Calculated properties

With PET-MAD-S 1.6+D3(BJ) (machine-learned potential), we obtain for AsSeBr (P2₁/m, #11) a bulk modulus B of 19 GPa.
With vdW-DF2, we obtain for TlAlSSe (Pm, #6) a bulk modulus B of 22 GPa.